DFT results

amorphous Mg38Si32Al30 oxide by r2SCAN+rVV10 (remark: a learned potential made the glass) -> density (d) 2.846 g/cm^3, elastic modulus 108 GPa, average number of nearest neighbors per cation 4.41, avg. bond length 1.838 Å, formation energy per atom -3.06 eV/atom
amorphous B₁₂Co₇₇Fe₁₁ by r2SCAN meta-GGA (remark: a learned potential made the glass) -> density (d) 8.448 g/cm^3, mean coordination 12.3, avg. bond length 2.455 Å, formation energy per atom 0.0571 eV/atom
amorphous B₁₂Co₁₈Fe₇₀ by r2SCAN meta-GGA (remark: a learned potential made the glass) -> density (d) 7.676 g/cm^3, mean coordination 12.5, avg. bond length 2.514 Å, formation energy per atom 0.0490 eV/atom
amorphous Ge₂₁Te₇₉ by r2SCAN+rVV10 (remark: a learned potential made the glass) -> density (d) 5.487 g/cm^3, elastic modulus 20.0 GPa, mean coordination 2.56, avg. bond length 2.719 Å, formation energy per atom 0.0829 eV/atom